a-SiC:H with 42 at.% H (modeled as Si40C44H60), reaction Si-CH3 + HBr → Si-Br + CH4 of one molecule with one Si-CH3 bond, at one 1.89 Å bond picked for a low product, with the attacked Si bonded to 4 C, and the leaving C to 3 H and 1 Si at angles of 104°, 109° and 122° to the bond, with the molecule beside it, before it reacts / r2SCAN+rVV10 (remark: the glass is a bond-switching model) / distance from the attacked Si to the leaving C: 1.89 Å / distance from the attacked Si to the molecule's Br: 5.86 Å / distance from the molecule's Br to the transferred H: 1.48 Å / distance from the leaving C to the transferred H: 3.97 Å
porous methylated silica glass (SiCOH) containing two CH3 groups per three Si (modeled by Si27C18O45H54), reaction Si-CH3 + CH3OH → Si-OCH3 + CH4 of one molecule with one Si-CH3 bond, at one 1.84 Å bond picked as typical, with the attacked Si bonded to 3 O and 1 C, and the leaving C to 3 H and 1 Si at angles of 109°, 111° and 112° to the bond, with the molecule beside it, before it reacts / r2SCAN+rVV10 (remark: the glass is a bond-switching model) / distance from the attacked Si to the leaving C: 1.84 Å / distance from the attacked Si to the molecule's O: 3.57 Å / distance from the molecule's O to the transferred H: 0.97 Å / distance from the leaving C to the transferred H: 3.27 Å
SiCO glass without hydrogen (carbon content 9 at.%, represented by Si42C10O64), reaction Si-C + CH3OH → Si-OCH3 + H-C of one molecule with one Si-C bond, at one 1.93 Å bond picked as typical, with the attacked Si bonded to 2 O and 2 C, and the leaving C to 4 Si at angles of 109°, 113° and 117° to the bond, in the product / r2SCAN+rVV10 (remark: the glass is a bond-switching model; other bonds change too) / distance from the attacked Si to the leaving C: 3.84 Å / distance from the attacked Si to the molecule's O: 1.89 Å / distance from the molecule's O to the transferred H: 4.32 Å / distance from the leaving C to the transferred H: 1.10 Å